TlPF6 (space group R-3) | r2SCAN+rVV10 | bulk elastic modulus: 27 GPa